Formula; Symmetry; System; Functional; Remark; Result
Sc₂GeHfO₇; Cm; ε_biax = +2% in the (001) plane, all other strains zero; DFT (PBE); -; "energy relative to the unstrained cell 9.674 meV/atom; mean in-plane stress, positive in tension 5.746 GPa"
ordered W₀.₃₇₅Mo₀.₆₂₅N; Pmm2; Pmm2-ordered, unlike-pair fraction 56%; PET-OMat-S (machine-learned potential); without LO-TO splitting; top optical phonon 607 cm-1
NbTiS₄; P6̄m2; -; PBE+D3(BJ); -; "density 4.033 g/cm³; mean distance to the nearest neighbour 2.445 Å; lattice constant a 3.304 Å; lattice constant c 11.72 Å; mean distance from the Ti site to its 6 nearest neighbours 2.425 Å"
Fe2CoIn; P4/mmm; -; PET-OMat-S (machine-learned potential); -; bulk modulus 135 GPa
HfZrSiTa; Pm; -; PET-MAD-S 1.6 (machine-learned potential); -; "shear modulus (Hill average) 46.53 GPa; Young's modulus (Hill average) 124.8 GPa; Poisson's ratio (Hill average) 0.341; longitudinal speed of sound in a polycrystal 4.316 km/s; transverse speed of sound in a polycrystal 2.118 km/s; elastic Debye temperature 264.6 K"
YCoCu; Imma; -; DFT (LDA); -; calculated band gap 0.0 eV
SiWO5; I4mm; at 1.5 GPa; HSE06@PBE; -; calculated band gap 3.5 eV
Hf₅Pt₃Si₈; Pm; -; rev-vdW-DF2; -; volume 16 Å³/atom
CaHg₂SnO₅; P3m1; -; r²SCAN+D3(BJ); -; energy of formation -1.2 eV/atom
Heusler MnCo₂Sb; -; -; DFT (LDA); doubtful; "density of states within about 0.2 eV of the Fermi level 0.783 states/eV per atom; spin polarisation near the Fermi level -33.22 %"
In4GaP2As3; R3m; +1% biaxial strain in the (11-20) plane; DFT (LDA); -; calculated band gap 0.0 eV
BaSrZr₂O₆; Amm2; -; SevenNet-l3i5+D3(BJ) (machine-learned potential); without LO-TO splitting; top optical phonon 746 cm-1